| compound | symmetry | theory | average DOS within approximately ±0.4 eV of the Fermi level [states/eV per atom] |
|---|---|---|---|
| TaMoC2 | P-6 | HSE06 | 0.284 |